We ran HSE12s on Sn_Zn in Mg₆IrZn [No. 139] (1 out of 9) and found that its density of states within about 0.4 eV of the Fermi level is 0.270 states/eV per atom. When a neutral Rh interstitial in Ca2RhPd3Ge4 [P-4m2] (40-atom cell) is calculated with DFT-PBEsol, the density of states within about 0.4 eV of the Fermi level is 0.447 states/eV per atom. We ran DFT-PBEsol on Co_Cr in ScMoCr₄ [No. 216] (x_Co = 6.25%) and found that its density of states within about 0.4 eV of the Fermi level is 0.952 states/eV per atom. When P_Se (site 2 of 3) in ordered PtSe₁.₂Te₀.₈ [No. 2] (1 out of 12) is calculated with BEEF-vdW, the density of states within about 0.4 eV of the Fermi level is 0.339 states/eV per atom. We ran HISS on La₂Ir₃CuAl₄ [No. 21] and found that its density of states within about 0.4 eV of the Fermi level is 0.528 states/eV per atom. When V_Ir× in Sc₂IrPt [No. 65] (cell size N_atoms = 32) is calculated with hybrid DFT (HSE06), the density of states within about 0.4 eV of the Fermi level is 0.378 states/eV per atom. We ran mBEEF on Sc_La× in Mg₆LaSc [No. 123] (cell size N_atoms = 32) and found that its density of states within about 0.4 eV of the Fermi level is 0.519 states/eV per atom. When V_Sb× (site 2 of 4) in ordered Sb₂Se₀.₅Te₂.₅ [No. 44] (cell size N_atoms = 30) is calculated with DFT (LDA) (remark: doubtful: the cells may differ in a second way, such as a distortion that only some of them made, so their differences needn't come from the stated change), the density of states within about 0.4 eV of the Fermi level is 0.514 states/eV per atom.